Calculated properties

Formula, Space group, System, Method, Remark, Result, experimental value
cubic Al4Rh3Fe, #229, -, DFT (r2SCAN), the magnetic order is undecided, net magnetic moment 0.00 μB per atom, -
tetragonal AlMg, #123, -, DFT (r2SCAN), -, calculated band gap 0.00 eV, "AlMg (phase not stated): band gap 0 eV (metallic, no gap)"
Zn2Sn2SbP3, C2, -, r2SCAN+rVV10, -, shear modulus 38 GPa; Young's modulus 97 GPa, -
Ba2AuBi, Fm-3m, -, DFT (r2SCAN), -, net magnetic moment 0.00 μB per atom, -
monoclinic K4P2O6·4H2O, #9, (021) surface plane, r2SCAN+rVV10, -, surface energy 0.45 J/m², -
trigonal SnTi2O6, #162, (11-22) surface plane, DFT (r2SCAN), -, surface energy 1.16 J/m², -
orthorhombic Ti4BN2, #63, -, DFT (r2SCAN), -, formation energy -1.44 eV per atom, -
rhombohedral Sr3N2, #167, -, DFT (r2SCAN), -, volume 22.5 Å³ per atom, -
orthorhombic NbTi2B4, #71, -, DFT (r2SCAN), -, density 5.54 g/cm³; energy above competing phases 36 meV/atom; cohesive energy 6.74 eV/atom; states at Fermi level 0.29 per eV per atom, -
monoclinic Nb3AlO9, #15, -, "r2SCAN, of the electrons alone, at long wavelengths", -, refractive index 1.869; birefringence 0.084, -
rhombohedral NbFeMn2O6, #146, -, "a learned potential, at 300 K with vibrations, on a structure that the potential relaxed and DFT didn't", -, volume at 300 K with vibrations by a learned potential 11.12 Å³ per atom, -
Y4AuAl12, Im-3m, -, DFT (r2SCAN), -, volume 19.1 Å³ per atom, -
beta-BiCsS2, -, (101) surface plane, r2SCAN+rVV10, -, surface energy 0.33 J/m², -
cubic Co6Y12Te, #204, (100) surface plane, DFT (r2SCAN), -, surface energy 1.16 J/m², -
tetragonal BeMgSi2P4, #82, -, diffusion Monte Carlo on cohesion (with LDA's fixed nodes), -, cohesive energy by diffusion Monte Carlo 3.93 eV per atom, -
monoclinic C3N3Cl3, #15, -, r2SCAN+D4, -, formation energy -0.03 eV per atom, -
tetragonal SnPbCa2Te4, #123, -, hybrid DFT (HSE06), -, volume 33.0 Å³ per atom, -
SiSb, P-6m2, -, DFT (r2SCAN), -, volume 32.9 Å³ per atom, -
orthorhombic Sn2IrCa, #63, (112) surface plane, DFT (r2SCAN), -, surface energy 0.88 J/m², -
trigonal Pt2TlS3, #164, (0001) surface plane, DFT (r2SCAN), -, surface energy 0.10 J/m², -
orthorhombic Ti3B4, #71, -, DFT (r2SCAN), -, bulk modulus 233 GPa, -
monoclinic Ti2S3, #12, -, DFT (r2SCAN), -, formation energy -1.62 eV per atom, -
tetragonal GaFe5Ge2, #139, -, DFT (r2SCAN), -, net magnetic moment 1.68 μB per atom, -
orthorhombic Ca7Ge3N2, #65, (010) surface plane, DFT (r2SCAN), -, surface energy 0.79 J/m², -
tetragonal Mn2Rb3F7, #139, -, DFT (HSE06), -, band gap of the HSE06 run from which G0W0 starts 5.14 eV, -
YbTaO4, P2/c, -, DFT (r2SCAN), -, shear modulus 76 GPa; Young's modulus 195 GPa, -
andalusite (Al2SiO5), -, -, hybrid DFT (HSE06), -, calculated least direct gap 6.86 eV; density 3.15 g/cm³; energy above competing phases -3 meV/atom, "band gap 9.2 eV (andalusite, 300 K, normal-incidence specular reflectance), density 3.2 g/cm³ (andalusite, 293 K)"
cubic perovskite SnMgO3, -, (100) surface plane, DFT (r2SCAN), perhaps lowered by a distortion, surface energy 0.71 J/m², -
SrB2S4, R-3, -, hybrid DFT (HSE06), -, calculated band gap 3.93 eV, -
triclinic RbBr4, #1, -, r2SCAN+rVV10, -, shear modulus 4 GPa; Young's modulus 11 GPa, -
cubic Ru2Y2O7, #227, -, r2SCAN+DMFT at 600 K, -, magnetic ions' share of the states at the poorer edge of that gap 0.00 %, -
orthorhombic K2P2S6, #71, (100) surface plane, r2SCAN+rVV10, -, surface energy 0.23 J/m², -